[HSE06] amorphous Te0.336As0.27Ge0.18Si0.14Se0.074 (remark: a learned potential made the glass): calculated bandgap without tail states = 1.50 eV
[HSE06] amorphous Te0.561As0.24Ge0.115Se0.084 (remark: a learned potential made the glass): calculated bandgap without tail states = 1.42 eV
[HSE06] amorphous S0.45As0.4Ga0.15 (remark: a learned potential made the glass): calculated bandgap without tail states = 2.27 eV
[HSE06] amorphous Te0.515As0.24Sb0.13Ge0.115 (remark: a learned potential made the glass): calculated bandgap without tail states = 1.29 eV
[HSE06] amorphous S0.545As0.24Ge0.215 (remark: a learned potential made the glass): calculated bandgap without tail states = 2.58 eV
[HSE06] amorphous Ge33As15Ga12S40 (remark: a learned potential made the glass): calculated bandgap without tail states = 1.90 eV
[HSE06] amorphous S0.5As0.31Ge0.19 (remark: a learned potential made the glass): calculated bandgap without tail states = 2.46 eV
[HSE06] amorphous As54S46 (remark: a learned potential made the glass): calculated bandgap without tail states = 2.35 eV
[HSE06] amorphous Si11.5As24Te27.7Se36.8 (at.%) (remark: a learned potential made the glass): calculated bandgap without tail states = 1.92 eV
[HSE06] amorphous S0.82Si0.18 (remark: a learned potential made the glass): calculated bandgap without tail states = 3.53 eV
[HSE06] amorphous S0.51Ge0.25Sb0.24 (remark: a learned potential made the glass): calculated bandgap without tail states = 1.99 eV
[HSE06] amorphous As-Te (40 at.% Te, balance As) (remark: a learned potential made the glass): calculated bandgap without tail states = 1.34 eV
[HSE06] amorphous S0.568As0.29Te0.142 (remark: a learned potential made the glass): calculated bandgap without tail states = 2.16 eV
[HSE06] amorphous Se0.281As0.27Te0.269Ge0.18 (remark: a learned potential made the glass): calculated bandgap without tail states = 1.67 eV
[HSE06] amorphous S0.672Ge0.18Te0.148 (remark: a learned potential made the glass): calculated bandgap without tail states = 2.46 eV
[HSE06] amorphous Te0.645As0.24Ge0.115 (remark: a learned potential made the glass): calculated bandgap without tail states = 1.30 eV
[HSE06] amorphous S0.85As0.15 (remark: a learned potential made the glass): calculated bandgap without tail states = 3.13 eV
[HSE06] amorphous S0.66As0.27Ge0.07 (remark: a learned potential made the glass): calculated bandgap without tail states = 2.88 eV
[HSE06] amorphous As29Sb11S60 (remark: a learned potential made the glass): calculated bandgap without tail states = 2.64 eV
[HSE06] amorphous Ge22Si19Te59 (remark: a learned potential made the glass): calculated bandgap without tail states = 1.45 eV
[r2SCAN+D3] amorphous As40Ga10Se32.5Te17.5 (remark: a learned potential made the glass): calculated bandgap without tail states = 1.31 eV
[HSE06] amorphous S0.75Si0.2As0.05 (remark: a learned potential made the glass): calculated bandgap without tail states = 3.54 eV
[HSE06] amorphous S0.58As0.42 (remark: a learned potential made the glass): calculated bandgap without tail states = 2.68 eV